Simulation summary

* Rb$_2$P$_2$S$_6$ in Immm, orthorhombic: HSE06 hybrid DFT theoretical smallest direct gap 2.94 eV, volumetric mass density 2.36 g/cm3, decomposition energy ΔE$_d$ (compound minus competing phases) -65 meV atom⁻¹
* Ca$_4$F$_7$ in Immm, orthorhombic: r2SCAN+rVV10 enthalpy of formation -4.05 eV per atom
* ZnBe$_2$S$_3$ in Cmc2$_1$, orthorhombic: r2SCAN's bands fitted to HSE06's (with spin-orbit coupling) HSE06+SOC band gap of the bands used 4.72 eV
* Ba$_2$HgTe in Fm$\bar{3}$m, cubic: DFT (PBEsol) atomic volume 34.8 Å^3/atom